Calculated properties

r2SCAN gives FeCo7 (Im-3m) a bulk modulus K of 208 GPa.
r²SCAN+rVV10 predicts that MgZnTeS (P3m1) has a highest principal lattice thermal conductivity (LTC) at 300 K from an r2SCAN phonon BTE calculation of 17.62 W/mK.
Experiment gives WTe2 (Pmn21) a formation enthalpy of -38 kJ/mol, or -0.131 eV/atom (single crystal, 298.15 K, fluorine combustion calorimetry). HSE06+D3 predicts that tungsten telluride (R3m) has an E_form of -0.12 eV/atom.
r2SCAN gives BaAu2S2 (I41/amd) a mass density of 7.29 g/cm3, a decomposition energy (negative if stable) of -61 meV/atom and a crystal binding energy relative to isolated atoms of 4.04 eV/atom.
a fit to the RPA's screening (on r²SCAN's bands) predicts that LaBi5O9 (Cm) has a range-separation parameter of 1.31 Å⁻¹.
r²SCAN+rVV10 gives a (131)-oriented surface of La3SnTe2 (C2/c) a WF of 3.16 eV.
r²SCAN+rVV10 predicts that AlGe2As (I-42d) has a mass density of 4.38 g/cm3, a decomposition energy (negative if stable) of 295 meV/atom and a crystal binding energy relative to isolated atoms of 3.74 eV/atom.
r2SCAN gives Cu2AlBS4 (I-4) a c-axis phonon thermal conductivity κph at T = 300 K (Boltzmann transport equation, r²SCAN meta-GGA) of 8.01 W/mK.
ensemble Monte Carlo (on r²SCAN's valleys corrected by HSE06) gives Be2SnGeP4 (I-4) (remark: with couplings borrowed from higher states) a relative decrease in electron velocity between the peak-velocity field and twice that field of 9 %, a peak electron drift velocity of 1.07 10⁷ cm/s, a field strength at which the electron drift velocity rises to 90% of its maximum of 47 kV/cm, a Monte Carlo electron mobility along the field of 510 cm²/(V s), a mean electron energy ⟨E⟩ (F = 100 kV/cm) of 0.170 eV and an electron ⟨v⟩ over the first 50 nm travelled at F = 100 kV/cm of 1.19 10⁷ cm/s.
r2SCAN predicts that a (011)-oriented surface of Fe5Al6 (Immm) has a surface energy σ of 1.92 J/m^2.
r²SCAN+rVV10 gives MgGa2SiN4 (Pmn21) a bulk modulus K of 196 GPa.
r2SCAN predicts that ScMn6Sn4Ge2 (P6/mmm) has an average volume per atom of 17.3 Å3/atom.
r²SCAN, from the Fermi surface predicts that Zr2Ir2In (P4/mbm) has a mean plasma energy ħω_p of 4.26 eV.
When NaB6 (phase not stated) is measured, the density is 2.12 g/cm³ (300 K, pycnometric). PBEsol predicts that NaB6 (Pm-3m) has a mass density of 2.04 g/cm3, a decomposition energy (negative if stable) of 74 meV/atom and a DOS at the Fermi level of 0.18 per eV per atom.
r2SCAN predicts that Ag6MnTaSe8 (F-43m) has a mass density of 5.25 g/cm3, a decomposition energy (negative if stable) of 73 meV/atom and a crystal binding energy relative to isolated atoms of 3.38 eV/atom.
r2SCAN predicts that ScAlCO (R-3m) (temperature: 300) has a highest principal lattice thermal conductivity (LTC) at 300 K from an r2SCAN phonon BTE calculation of 17.30 W/mK, a Tr(κL)/3 of the isotopically pure material at 300 K (BTE, r2SCAN functional) of 17.14 W/mK, a Γ_4ph/Γ_total of heat-carrying phonons at 300 K (r2SCAN, BTE) of 5.5 %, a Λ50 at 300 K (phonon BTE, r2SCAN) of 70.2 nm, a BTE-calculated LTC along the a axis at 300 K using r2SCAN of 17.30 W/mK and a lattice contribution to the thermal conductivity along b at 300 K (Boltzmann transport, r2SCAN meta-GGA) of 17.30 W/mK.
r2SCAN predicts that La2Ni4ZnSi3 (P-4m2) has an E_form of -0.68 eV/atom.
r²SCAN+rVV10, for the best-conducting or the mean polarisation gives SrLaBi (I4/mmm) (remark: above a zero of ε1 at 1.38 eV that is too damped to count) a lowest plasmon excitation energy (polarization-averaged or polarized along the best-conducting direction) of 10.72 eV.
phonons alone in r²SCAN, at 300 K gives D024 HfPd3 an electron mean free path λ at 300 K (r2SCAN) of 40.2 nm.
the bands' velocities (r²SCAN, with PBEsol's spin-orbit correction) predicts that InTe (Fm-3m) (spin-orbit: if heavy) has a plasma energy ħω_p calculated with r2SCAN, including any SOC shift of 6.57 eV.
derived from AMSET without the carriers' screening of phonons (r²SCAN's bands fitted to HSE06's, with spin-orbit coupling), and from the phonons' Boltzmann equation (r²SCAN+rVV10) predicts that Ba2BiInS5 (Cmc21) has a ZT_max (n-type, T = 900 K, κph scaled from 300 K) of 0.504.
r²SCAN+rVV10 gives In2SbP (I-42d) an average volume per atom of 29.7 Å3/atom.
Boltzmann equation in r²SCAN, with Ba's mass set to 300 gives Ba2Y2O5 (Pbam) (temperature: 300, mass of: Ba, mass: 300.0) a r2SCAN Boltzmann-transport lattice thermal conductivity κ_lat at 300 K, averaged over x, y and z, with the mass of one element artificially changed of 2.54 W/mK, a maximum directional κL at 300 K from the r2SCAN phonon Boltzmann transport equation with one element's mass modified of 2.72 W/mK, a minimum over directions of the lattice thermal conductivity κl at 300 K from r2SCAN Boltzmann transport with mass substitution on one element of 2.23 W/mK, a ratio of κph along the most conductive direction to that along the least conductive at 300 K with one element assigned a different mass (Boltzmann transport, r²SCAN meta-GGA) of 1.22, a κ_lat (avg., isotopically pure, 300 K, r2SCAN-BTE, mass of one element modified) of 2.54 W/mK and an average phonon linewidth-to-frequency ratio at 300 K from the r2SCAN Boltzmann transport equation with the mass of one element modified of 4.02 %.
r²SCAN+rVV10 gives Cu5Sn2Te7 (C2) an E_form of -0.16 eV/atom.